zinc-blende gallium arsenide (F-43m, #216), substitutional gold on the gallium site, charge +1, spin 3/2, about C3v symmetry, nucleus: As with 4 Ga at 2.45 to 2.46 Å, 6.17 Å from the atom with the most spin, mean of 3 alike by DD-PBE0 on HSE06 geometries (remark: the ground state is unsure) => ⁷⁵As nuclear quadrupole coupling constant 8.64 MHz, Voronoi spin population of the atom 0.038 electrons